Crystal  Space group  Functional  Remark  Result
Ba3CaO9Pt2  #164  DFT (r2SCAN)  metallic, and in good metals electrons carry most of the heat  K/G 1.95; longitudinal wave speed cL 5.41 km/s; S-wave velocity VS 2.98 km/s; average elastic wave velocity vm 3.32 km/s; characteristic Debye temperature Θ 409 K; amorphous limit of the lattice thermal conductivity 1.1 W/mK
Y4Mg  I4/mmm  DFT (r2SCAN)  -  electronic DOS at the Fermi energy 0.86 per eV per atom